Simulation summary

1. amorphous In-Ga mixed oxide with a molar In-to-Ga ratio of 1:5, O atom (bonded to 2 In and 2 Ga at 1.93 to 2.21 Å), defect-free, melt-quenched sample 5: r2SCAN with semicore states (remark: such values missed their lab check; a learned potential made the glass; the sign means little, as η is near 1) ¹⁷O NMR quadrupolar coupling parameter C_Q 1.61 MHz
2. amorphous In-Ga mixed oxide with a molar In-to-Ga ratio of 1:2, O atom (bonded to 1 In and 2 Ga; 3.06 Å from the defect) at interstitial H (charge -1; as H on metal; nearest metals Ga at 1.8 Å, In at 2.1 Å, In at 2.4 Å, In at 3.3 Å and Ga at 3.5 Å): HSE06 on r2SCAN geometries (remark: such values missed their lab check; a learned potential made the glass; usually not the lowest form at this charge; includes a lasting rearrangement of the glass) ¹⁷O NMR quadrupolar coupling parameter C_Q 5.53 MHz